Computed values

crystal  space group  system  functional  result
tetragonal GeO2  -  +1.5% biaxial strain in the (001) plane, other dimensions held  PET-OMat-S (machine-learned potential)  energy relative to the unstrained cell 4.927 meV/atom; mean in-plane stress, positive in tension 5.080 GPa
alpha-GeTe  R3m  -3% uniaxial strain along [1-100]  r2SCAN  energy relative to the unstrained cell 5.464 meV/atom; uniaxial stress, positive in tension -2.038 GPa
body-centered cubic V  -  +0.5% biaxial strain in the (001) plane  MEAM (force field)  energy relative to the unstrained cell 0.495 meV/atom; mean in-plane stress, positive in tension 1.139 GPa
tetragonal O3PbTi  P4mm  -2.4% biaxial strain in the (001) plane  PBEsol  energy relative to the unstrained cell 4.492 meV/atom; mean in-plane stress, positive in tension -2.546 GPa
zinc-blende CdTe  F-43m  +1.6% uniaxial strain along [110]  r2SCAN+D3(BJ)  energy relative to the unstrained cell 1.046 meV/atom; uniaxial stress, positive in tension 0.615 GPa
GeSi3  P-4m2  -2.4% biaxial strain in the (001) plane  MACE-MPA-0 (machine-learned potential)  energy relative to the unstrained cell 9.294 meV/atom; mean in-plane stress, positive in tension -2.993 GPa
zincblende SZn  F-43m  +2.25% shear strain between [001] and [110]  Stillinger-Weber (force field)  energy relative to the unstrained cell 0.751 meV/atom; shear stress 0.548 GPa
AlGeHSr  P3m1  +2% biaxial strain in the (0001) plane  PBE  energy relative to the unstrained cell 6.849 meV/atom; mean in-plane stress, positive in tension 2.789 GPa; hole mass (harmonic mean over directions) 0.750 m_e
Li3Sb  Fm-3m  -0.5% uniaxial strain along [111]  PET-MAD-S 1.6 (machine-learned potential)  energy relative to the unstrained cell 0.117 meV/atom; uniaxial stress, positive in tension -0.457 GPa
AlInSb2  P-4m2  -1.5% biaxial strain in the (001) plane  PBEsol  energy relative to the unstrained cell 3.186 meV/atom; mean in-plane stress, positive in tension -1.085 GPa
CaCd2P2  P-3m1  -1.2% biaxial strain in the (0001) plane  PBEsol  energy relative to the unstrained cell 3.262 meV/atom; mean in-plane stress, positive in tension -1.864 GPa
2H-SiC  P63mc  +2.4% uniaxial strain along [0001], other dimensions held  Vashishta (force field)  energy relative to the unstrained cell 7.224 meV/atom; uniaxial stress, positive in tension 9.479 GPa
B1 ClLi  -  +3.6% biaxial strain in the (001) plane  PBE  energy relative to the unstrained cell 5.740 meV/atom; mean in-plane stress, positive in tension 1.618 GPa
AlBaGeH  P3m1  -1.6% uniaxial strain along [0001]  PBE  energy relative to the unstrained cell 1.041 meV/atom; uniaxial stress, positive in tension -0.911 GPa
hexagonal WC  P-6m2  +1% biaxial strain in the (0001) plane  SevenNet-0 (machine-learned potential)  energy relative to the unstrained cell 3.988 meV/atom; mean in-plane stress, positive in tension 5.881 GPa
GeMgN2  P3m1  +0.75% biaxial strain in the (0001) plane  SevenNet-l3i5 (machine-learned potential)  energy relative to the unstrained cell 1.316 meV/atom; mean in-plane stress, positive in tension 2.244 GPa
GeSi  P-6m2  -2.4% biaxial strain in the (10-10) plane  Tersoff (force field)  energy relative to the unstrained cell 14.89 meV/atom; mean in-plane stress, positive in tension -4.811 GPa
B1 NSc  -  +1.5% biaxial strain in the (001) plane  SevenNet-l3i5 (machine-learned potential)  energy relative to the unstrained cell 6.330 meV/atom; mean in-plane stress, positive in tension 5.665 GPa
tetragonal C2Sr  -  +2% uniaxial strain along [110], other dimensions held  PBE  energy relative to the unstrained cell 1.758 meV/atom; uniaxial stress, positive in tension 1.578 GPa
AlAs2B  R3m  -2.25% biaxial strain in the (0001) plane  PET-OMAD-S (machine-learned potential)  energy relative to the unstrained cell 10.46 meV/atom; mean in-plane stress, positive in tension -4.372 GPa
zincblende AlP  F-43m  +0.8% biaxial strain in the (110) plane  WC  energy relative to the unstrained cell 1.366 meV/atom; mean in-plane stress, positive in tension 1.387 GPa
3R-AlCuO2  -  -3% biaxial strain in the (0001) plane  PET-OMat-S (machine-learned potential)  energy relative to the unstrained cell 21.02 meV/atom; mean in-plane stress, positive in tension -11.68 GPa
zincblende AsB  -  +1.5% biaxial strain in the (001) plane  PBE+D3  energy relative to the unstrained cell 5.606 meV/atom; mean in-plane stress, positive in tension 4.300 GPa
NaCl-type LaSe  -  +1.5% biaxial strain in the (001) plane, other dimensions held  PET-OMat-S (machine-learned potential)  energy relative to the unstrained cell 7.081 meV/atom; mean in-plane stress, positive in tension 2.508 GPa